First-principles data

With r2SCAN ΔSCF on r2SCAN+rVV10 geometries, we obtain for a surface Rh atom (bonded to 9 Rh, and to S of the adsorbate; 0.1 Å above the adsorbate-free surface's top heavy atom; one of 2 alike) beside reacted EtSH (split into C2H5S (on Rh) and H (on Rh)) on Rh(111) (clean surface) (1.01 nm⁻² coverage) (remark: its lab check passed, but had no case like this; other products may be lower) a core-level Rh 3d5/2 binding energy (from the Fermi level, calibrated to one measured line) of 307.05 eV, a core-level Rh 3d5/2 binding-energy shift (relative to the substrate's own line) of -0.17 eV, an initial-state part of the Rh 3d5/2 shift (relative to the substrate's own line) of -0.32 eV and a final-state (screening) part of the Rh 3d5/2 shift (relative to the substrate's own line) of 0.15 eV.